First-principles data

Task: estimate the TM result for a neutral interstitial N atom (N_i) in trigonal La2Ag2SiSn (P3m1, no. 156) (supercell of 24 atoms).
Answer: density of states within about 0.4 eV of the Fermi level 0.356 states/eV per atom

Task: estimate the HSEsol result for the (100) surface plane of tetragonal Nb-Ni compound Nb2Ni (I4/mcm, no. 140) (thickness t = 6.2 Å) (remark: doubtful: it includes the strain energy of another functional's geometry).
Answer: surface energy 2.85 J/m2

Q: What does r2SCAN meta-GGA give for Y substituting for Yb in YbPdPb (P-62m) (1 in 9) (remark: doubtful: the average over energy may be far from the value at the Fermi level itself, and can even change the other way)?
A: The density of states within about 0.4 eV of the Fermi level is 4.003 states/eV per atom.

Q: What does DFT-LDA give for rhombohedral KVS2O8 (R-3, no. 148)?
A: The largest spin moment on one atom is 2.033 μB.

Task: estimate the BEEF-vdW result for a neutral O interstitial in Pd6AgSb (P4/mmm) (32-atom cell).
Answer: density of states within about 0.4 eV of the Fermi level 0.713 states/eV per atom

Q: What does MACE-MPA-0 (machine-learned potential) give for monoclinic PdGeBi (C2/m, no. 12)?
A: The formation energy is -0.22 eV/atom.

Q: What does N12 give for P substituting for O (PO) (site 3 of 4) in orthorhombic LiHZnCO4 (Pmn2_1, no. 31) (substituted fraction x = 1/16)?
A: The net spin moment of the cell is 1.001 μB and the largest spin moment on one atom is 0.359 μB.

Q: What does rMS-RPBEl give for hexagonal titanium niobium germanide Ti2Nb3Ge3 (P6_3/mcm, no. 193)?
A: The density of states within about 0.4 eV of the Fermi level is 0.863 states/eV per atom.